Simulation summary

With PBEsol, we obtain for Y3BiO4SeS (Amm2) a mean S–neighbor distance (20 nearest neighbors) of 3.452 Å.